{"formula": "rhombohedral Mo2Cr3Fe", "sg": "R-3m, rhombohedral", "case": "keeping the Nb2Cr3Fe lattice", "xc": "DFT (PBEsol)", "average distance from each atom to its closest neighbor [Å]": 2.527, "average nearest-neighbor distance at the 16-coordinate Mo site [Å]": 2.858}
{"formula": "hexagonal Zr2NiSbP", "sg": "P6_3/mmc, hexagonal", "case": "+3.6% (0001) biaxial strain, out-of-plane dimension fixed", "xc": "DFT (r2SCAN)", "average distance from each atom to its closest neighbor [Å]": 2.661, "shortest Sb–X distance (X in the first shell) [Å]": 2.978, "first-shell Sb bond distance (max.) [Å]": 2.978}
{"formula": "Cd2Zn3S4Te", "sg": "R3m", "case": "on the lattice of Mg2Zn3S4Te", "xc": "DFT (r2SCAN)", "average distance from each atom to its closest neighbor [Å]": 2.387, "Cd-site bond distance averaged over the first neighbor shell [Å]": 2.580}
{"formula": "CrIr3", "sg": "Pm-3m", "case": "+0.75% shear strain between [110] and [001]", "xc": "DFT (PBEsol)", "average distance from each atom to its closest neighbor [Å]": 2.663, "shortest Cr–X distance (X in the first shell) [Å]": 2.663, "first-shell Cr bond distance (max.) [Å]": 2.677}
{"formula": "rhombohedral PtIn2GeO6", "sg": "R3, rhombohedral", "case": "+3.6% uniaxial deformation along [0001], cell otherwise fixed", "xc": "DFT (r2SCAN)", "average distance from each atom to its closest neighbor [Å]": 2.022, "shortest Ge–X distance (X in the first shell) [Å]": 1.922, "first-shell Ge bond distance (max.) [Å]": 2.003}
{"formula": "Sr4AuCu3", "sg": "Pmm2", "case": "on the lattice of Ca4AuCu3", "xc": "DFT (r2SCAN)", "average distance from each atom to its closest neighbor [Å]": 2.797, "average nearest-neighbor distance at the 7-coordinate Sr site [Å]": 3.105}
{"formula": "rhombohedral Cs3K3Sb2", "sg": "R-3m, rhombohedral", "case": "keeping the Cs3K3As2 lattice", "xc": "DFT (r2SCAN)", "average distance from each atom to its closest neighbor [Å]": 3.553, "average nearest-neighbor distance at the 4-coordinate Sb site [Å]": 3.416}
{"formula": "monoclinic LiLu2NbO6", "sg": "P2_1/c, monoclinic", "case": "+1.6% (010) biaxial strain, out-of-plane dimension fixed", "xc": "hybrid DFT (HSE06)", "average distance from each atom to its closest neighbor [Å]": 2.030, "shortest Lu–X distance (X in the first shell) [Å]": 2.187, "first-shell Lu bond distance (max.) [Å]": 2.792}
{"formula": "tetragonal Pd5Li2Sb", "sg": "I4/mmm, tetragonal", "case": "keeping the Pd5Cu2Sb lattice", "xc": "DFT (PBEsol)", "average distance from each atom to its closest neighbor [Å]": 2.628, "average nearest-neighbor distance at the 12-coordinate Li site [Å]": 2.671}
{"formula": "rhombohedral RbIBr2", "sg": "R-3m, rhombohedral", "case": "keeping the KIBr2 lattice", "xc": "hybrid DFT (HSE06)", "average distance from each atom to its closest neighbor [Å]": 2.859, "average nearest-neighbor distance at the 6-coordinate Rb site [Å]": 3.377}
{"formula": "orthorhombic LaY2RhPd2Al3", "sg": "Amm2, orthorhombic", "case": "keeping the LaY2RhPd2Sn3 lattice", "xc": "DFT (r2SCAN)", "average distance from each atom to its closest neighbor [Å]": 2.818, "average nearest-neighbor distance at the 12-coordinate Al site [Å]": 3.133}
{"formula": "tetragonal Fe2Rh8Zn2SnPb3", "sg": "I4/mmm, tetragonal", "case": "+1.6% uniaxial deformation along [001], cell otherwise fixed", "xc": "DFT (PBEsol)", "average distance from each atom to its closest neighbor [Å]": 2.721, "shortest Pb–X distance (X in the first shell) [Å]": 2.745, "first-shell Pb bond distance (max.) [Å]": 2.971}
{"formula": "tetragonal La2CdZnP2O2", "sg": "P-4m2, tetragonal", "case": "keeping the La2CdZnAs2O2 lattice", "xc": "DFT (PBEsol)", "average distance from each atom to its closest neighbor [Å]": 2.493, "average nearest-neighbor distance at the 4-coordinate P site [Å]": 2.602}
{"formula": "monoclinic HfZr2CrC4", "sg": "C2/m, monoclinic", "case": "keeping the HfTi2CrC4 lattice", "xc": "DFT (r2SCAN)", "average distance from each atom to its closest neighbor [Å]": 2.136, "average nearest-neighbor distance at the 6-coordinate Zr site [Å]": 2.234}
{"formula": "tetragonal InAl4P4As", "sg": "I-4, tetragonal", "case": "keeping the GaAl4P4As lattice", "xc": "DFT (r2SCAN)", "average distance from each atom to its closest neighbor [Å]": 2.359, "average nearest-neighbor distance at the 4-coordinate In site [Å]": 2.512}
{"formula": "rhombohedral Pb6MoW3O18", "sg": "R3, rhombohedral", "case": "keeping the Ba6MoW3O18 lattice", "xc": "DFT (r2SCAN)", "average distance from each atom to its closest neighbor [Å]": 1.988, "average nearest-neighbor distance at the 12-coordinate Pb site [Å]": 3.001}
{"formula": "GeSeTe", "case": "two-dimensional (2D) nanosheet, both in-plane lattice constants changed by -1%", "xc": "DFT (r2SCAN)", "average distance from each atom to its closest neighbor [Å]": 2.644, "geometric thickness (center to center of the outermost atoms) [Å]": 3.281, "shortest Te–X distance (X in the first shell) [Å]": 2.805, "first-shell Te bond distance (max.) [Å]": 2.805}
{"formula": "tetragonal K6ZnCdH10", "sg": "I-42m, tetragonal", "case": "+2% (001) biaxial strain, out-of-plane dimension fixed", "xc": "DFT (r2SCAN)", "average distance from each atom to its closest neighbor [Å]": 2.185, "shortest H–X distance (X in the first shell) [Å]": 1.655, "first-shell H bond distance (max.) [Å]": 2.853}
{"formula": "cubic MgScIr4", "sg": "F-43m, cubic", "case": "+1% uniaxial deformation along [111], cell otherwise fixed", "xc": "DFT (r2SCAN)", "average distance from each atom to its closest neighbor [Å]": 2.744, "shortest Ir–X distance (X in the first shell) [Å]": 2.591, "first-shell Ir bond distance (max.) [Å]": 2.615}
{"formula": "hexagonal LaCuGe", "sg": "P-6m2, hexagonal", "case": "+1.5% (0001) biaxial strain, out-of-plane dimension fixed", "xc": "DFT (r2SCAN)", "average distance from each atom to its closest neighbor [Å]": 2.746, "shortest La–X distance (X in the first shell) [Å]": 3.269, "first-shell La bond distance (max.) [Å]": 3.269}
{"formula": "orthorhombic KNp2Te6", "sg": "Immm, orthorhombic", "case": "+3% (001) biaxial strain, out-of-plane dimension fixed", "xc": "DFT (PBEsol)", "average distance from each atom to its closest neighbor [Å]": 3.100, "shortest Np–X distance (X in the first shell) [Å]": 3.076, "first-shell Np bond distance (max.) [Å]": 3.228}
{"formula": "trigonal CuInNiSn2", "sg": "P3m1, trigonal", "case": "keeping the CuAuNiSn2 lattice", "xc": "DFT (r2SCAN)", "average distance from each atom to its closest neighbor [Å]": 2.640, "average nearest-neighbor distance at the 11-coordinate In site [Å]": 2.900}
{"formula": "rhombohedral FrCrS2", "sg": "R-3m, rhombohedral", "case": "spin arrangement: tetrahedral", "xc": "DFT (PBEsol)", "average distance from each atom to its closest neighbor [Å]": 2.682}
{"formula": "hexagonal MoSi2", "sg": "P6_422, hexagonal", "case": "keeping the TaSi2 lattice", "xc": "DFT (PBEsol)", "average distance from each atom to its closest neighbor [Å]": 2.579, "average nearest-neighbor distance at the 10-coordinate Mo site [Å]": 2.688}
{"formula": "monoclinic CdZn4SeTe4", "sg": "Cm, monoclinic", "case": "applied [0001]–[1-100] shear of +3.6%", "xc": "DFT (r2SCAN)", "average distance from each atom to its closest neighbor [Å]": 2.609, "shortest Zn–X distance (X in the first shell) [Å]": 2.458, "first-shell Zn bond distance (max.) [Å]": 2.659}
{"formula": "orthorhombic Ti2BiSb3", "sg": "Fmm2, orthorhombic", "case": "+1% (001) biaxial strain, out-of-plane dimension fixed", "xc": "DFT (r2SCAN)", "average distance from each atom to its closest neighbor [Å]": 2.948, "shortest Bi–X distance (X in the first shell) [Å]": 2.946, "first-shell Bi bond distance (max.) [Å]": 3.000}
{"formula": "cubic Rb2ScRuO6", "sg": "Fm-3m, cubic", "case": "keeping the K2ScRuO6 lattice", "xc": "DFT (PBEsol)", "average distance from each atom to its closest neighbor [Å]": 2.082, "average nearest-neighbor distance at the 12-coordinate Rb site [Å]": 2.803}
{"formula": "trigonal NbSn4S6Se4", "sg": "P3m1, trigonal", "case": "applied [11-20]–[1-100] shear of +2.4%", "xc": "r²SCAN+D3(BJ)", "average distance from each atom to its closest neighbor [Å]": 2.582, "shortest Nb–X distance (X in the first shell) [Å]": 2.517, "first-shell Nb bond distance (max.) [Å]": 2.672}
{"formula": "Ba2Sr4N3H3", "sg": "C2/m", "case": "+1.5% biaxial strain in the (010) plane, other dimensions held", "xc": "hybrid DFT (HSE06)", "average distance from each atom to its closest neighbor [Å]": 2.645, "shortest N–X distance (X in the first shell) [Å]": 2.555, "first-shell N bond distance (max.) [Å]": 2.705}
{"formula": "orthorhombic CaFeOS", "sg": "Cmc2_1, orthorhombic", "case": "keeping the CaCoOS lattice", "xc": "DFT (r2SCAN)", "average distance from each atom to its closest neighbor [Å]": 2.071, "Fe-site bond distance averaged over the first neighbor shell [Å]": 1.854}
{"formula": "BaMgCdGa2", "sg": "F222", "case": "on the lattice of BaMgZnGa2", "xc": "DFT (r2SCAN)", "average distance from each atom to its closest neighbor [Å]": 2.803, "average nearest-neighbor distance at the 4-coordinate Cd site [Å]": 2.771}
{"formula": "HfTa4", "sg": "Fmmm", "case": "on the lattice of TiTa4", "xc": "DFT (r2SCAN)", "average distance from each atom to its closest neighbor [Å]": 2.813, "average nearest-neighbor distance at the 8-coordinate Hf site [Å]": 2.893}